{"compound": "AlB2N3", "space_group": "Cmc21", "system": "+2% biaxial strain in the (001) plane", "method": "PBEsol", "lowest optical phonon frequency at Γ (imaginary shown as negative) [cm-1]": 206.8, "mean phonon thermal conductivity κ_ph at a temperature of 300 K [W/(m·K)]": 85.52, "average lattice thermal conductivity of the isotopically pure crystal at room temperature [W/(m·K)]": 88.64}
{"compound": "Sb2S2Se", "space_group": "R-3m", "method": "optPBE-vdW", "lowest optical phonon frequency at Γ (imaginary shown as negative) [cm-1]": 52.10}
{"compound": "cubic Na2CdF6", "space_group": "Fm-3m", "method": "PET-MAD-S 1.6 (machine-learned potential)", "lowest optical phonon frequency at Γ (imaginary shown as negative) [cm-1]": -126.6}
{"compound": "tetragonal Al2CO", "space_group": "I-42d", "system": "uniaxial strain ε = +1% along [100]", "method": "r²SCAN", "lowest optical phonon frequency at Γ (imaginary shown as negative) [cm-1]": 277.4, "mean phonon thermal conductivity κ_ph at a temperature of 300 K [W/(m·K)]": 40.79, "basal-plane (⊥ c) lattice thermal conductivity at room temperature [W/(m·K)]": 38.66, "lattice contribution to the c-axis thermal conductivity at room temperature [W/(m·K)]": 45.04, "average lattice thermal conductivity of the isotopically pure crystal at room temperature [W/(m·K)]": 40.85}